First-principles data

| formula | symmetry | system | theory | result |
|---|---|---|---|---|
| AlGa$_5$N$_5$P | #8 | uniaxial strain ε = +1% along [010] | DFT (PBE) | strain energy 0.923 meV per atom; uniaxial stress σ (positive in tension) 2.340 GPa |
| PbEuS$_2$ | #166 | -1.5% biaxial strain parallel to (0001) | SevenNet-l3i5 (machine-learned potential) | strain energy 2.831 meV per atom; average in-plane stress (tensile positive) -1.149 GPa |
| mullite-type Al$_4$Bi$_2$O$_9$ | - | +2% biaxial strain parallel to (001) | DFT (PBE) | strain energy 6.742 meV per atom; average in-plane stress (tensile positive) 4.256 GPa |
| ordered Sn$_{0.125}$Si$_{0.875}$ | #160 | +2% biaxial strain parallel to (0001) | GFN1-xTB (tight binding) | strain energy 8.687 meV per atom; average in-plane stress (tensile positive) 2.877 GPa |
| beta′-ZnAg | #221 | -2% biaxial strain parallel to (001) | PET-OMAD-S (machine-learned potential) | strain energy 0.606 meV per atom; average in-plane stress (tensile positive) -0.235 GPa |
| insoluble anhydrite (calcium sulfate) | - | -4.5% equibiaxial strain in (010), other strain components zero | DFT (LDA) | strain energy 33.54 meV per atom; average in-plane stress (tensile positive) -11.12 GPa |
| FeSi-type RuSi | P213 | +0.75% biaxial strain in the (110) plane | MACE-MPA-0 (machine-learned potential) | strain energy 1.857 meV per atom; average in-plane stress (tensile positive) 2.940 GPa |
| In$_2$AgNiPd | #156 | +0.75% biaxial strain parallel to (0001) | MACE-MPA-0 (machine-learned potential) | strain energy 1.130 meV per atom; average in-plane stress (tensile positive) 1.271 GPa |